1. Fe2IrRh3Pt3 [Cm]: DFT-r2SCAN (remark: not the ground state; doubtful: it includes the strain energy of another functional's geometry) ΔH<sub>mix</sub> relative to Fe<sub>2</sub>Ir<sub>4</sub>Pt<sub>3</sub> (C2/m) and Fe<sub>2</sub>Rh<sub>4</sub>Pt<sub>3</sub> (C2/m) -3.707 meV per atom
2. Cu1 O1 S1 Zn1(11-20) slab [P3m1, trigonal], slab thickness = 5.0 Å: DFT (LDA) electronic density of states near the Fermi level (within about 0.2 eV) 0.796 states/eV per atom
3. O2 Sb3 Sr6(101) slab [I4/mmm, tetragonal], slab thickness = 4.9 Å: DFT-HSE06 work function φ 3.12 eV
4. Ba2CdSe3 [Pnma], In substituting for Cd, 1 in 8: DFT-HSE06 calculated widest band gap in the vicinity of the Fermi level 1.834 eV, calculated E<sub>LUMO</sub> − E<sub>HOMO</sub> 0.000 eV
5. hexagonal LaBr<sub>3</sub>: PBE0 calculated widest band gap in the vicinity of the Fermi level 5.359 eV, calculated E<sub>LUMO</sub> − E<sub>HOMO</sub> 5.359 eV; vs experimental value: band gap = 5.3 eV
6. Ag4 Hf1 Sc1(110) slab [P4/mmm, tetragonal], slab thickness = 9.9 Å: DFT-r2SCAN electronic density of states near the Fermi level (within about 0.2 eV) 0.659 states/eV per atom
7. As2 Nb1 Te2 V1 [C2/c, monoclinic]: PET-OMat-S (machine-learned potential) B<sub>0</sub> 80 GPa
8. Co5 Cu2 Ru1 [P-6m2, hexagonal]: DFT-r2SCAN electronic density of states near the Fermi level (within about 0.4 eV) 0.815 states/eV per atom, spin polarization around the Fermi energy -46.27 %, largest local spin magnetic moment μ<sub>spin</sub> 1.923 μ_B
9. Sn1 V1 [P6/mmm, hexagonal]: DFT-HSE06 calculated electronic band gap 0.00 eV
10. Ge3Cl8 [P21/c]: rVV10 enthalpy of formation -0.93 eV atom⁻¹
11. ZnCr2Te4 [Fd-3m], neutral Zn vacancy, 28-atom cell: DFT-r2SCAN mean outward displacement of first-shell atoms from the defect site -0.030 angstrom, maximum host-atom displacement Δr<sub>max</sub> 0.055 angstrom
12. Mn4 P2 U1(001) slab [P4<sub>2</sub>/mnm, tetragonal], slab thickness = 5.4 Å: DFT (LDA) (remark: doubtful) surface energy per unit area 3.19 J/m2